crystal, space group, case, functional, remark, result
Ti3CoSi2, "Pnnm, No. 58", "(001) slab, 11.2 Å film", DFT-r2SCAN, -, surface energy σ 2.5 J/m^2
GaBP2, "Pmc2_1, No. 26", "As_P defect (site 2 of 2), 1 in 16", DFT-r2SCAN, -, lattice parameter a 3.480 Å; unit cell dimension b 6.193 Å; unit cell dimension c 5.841 Å; average bond length at the dopant site (2 nearest neighbors) 2.090 Å; relative change in volume per atom 0.823 %
Li2BaCaP2, P-3m1, "neutral Ar interstitial, 54-atom cell", DFT-r2SCAN, -, largest atomic shift in the host crystal 0.374 Å
MnCo2, "Cmcm, No. 63", "(010) slab, 12.7 Å film", DFT-PBEsol, -, D(E) averaged from about 0.2 eV below to about 0.2 eV above E_F 1.327 states/eV per atom; degree of spin polarisation around E_F -15.67 %; highest spin magnetic moment among all atomic sites 1.203 μ_B
Hf5Bi4, "I4/m, No. 87", "(001) slab, 3.8 Å film", PET-OMat-S (machine-learned potential), -, surface energy σ 1.0 J/m^2
ordered Cd0.5Zn0.5Se0.75Te0.25, "C2, No. 5", -, DD-r2SCANH, -, calculated maximum bandgap in the neighbourhood of the Fermi energy 2.060 eV; calculated E_LUMO − E_HOMO 2.060 eV
Pd3AuSn, C2/c, "(001) surface, 6.9 Å film", OFR2, doubtful: it includes the strain energy of another functional's geometry, surface energy σ 1.2 J/m^2
HfZrCoSi2, "I-4m2, No. 119", -, PET-OMat-S (machine-learned potential), -, V/N 17 Å³/atom
NbCu2, "P6/mmm, No. 191", -, r2SCAN+SOC, -, D(E) averaged from about 0.2 eV below to about 0.2 eV above E_F 0.277 states/eV per atom; ⟨v_F⟩ 5.791 10⁵ m/s
RuIr5, "Cmmm, No. 65", "(100) slab, 3.8 Å film", DFT-PBEsol, -, surface energy σ 3.4 J/m^2
Cd3Se2Te, "Cc, No. 9", "(010) slab, 7.6 Å film", DFT-HSE06, -, electron affinity 3.9 eV
ordered Zr0.4Ti0.6N, "Immm, No. 71", -, DFT-PBEsol, -, D(E) averaged from about 0.4 eV below to about 0.4 eV above E_F 0.411 states/eV per atom
Ru3Co3CuNi, "Pmm2, No. 25", -, PET-OMat-S (machine-learned potential), -, V/N 12 Å³/atom
MgTiAuAg, "F-43m, No. 216", "(110) slab, 11.4 Å film", DFT-HSE06, -, WF 4.1 eV
La4As3Se, "P2/c, No. 13", "neutral V_Se defect, 32-atom cell", DFT-r2SCAN, -, D(E) averaged from about 0.4 eV below to about 0.4 eV above E_F 0.368 states/eV per atom
α-quartz GeO2, "P3_121, No. 152", "Ni_Ge defect, 1 in 9", DFT (LDA), -, net spin magnetisation per cell 4 μ_B; highest spin magnetic moment among all atomic sites 1.909 μ_B